RPBE run on Si dangling bond back-bonded to two Si and one O near the Al2O3/Si(001) interface, 0.6 Å into the Si from interface 1, the upper (001) face of Si against Al2O3, total charge 0, reaction: Si-H + NH3 → Si-NH2 + H2 (remark: one path at one site in one model; the bonds that change differ from those named; the products have a lower arrangement; not checked against measurements) finished: energy of the final state with respect to the neutral passivated site alone and a free NH3 molecule = 1.46 eV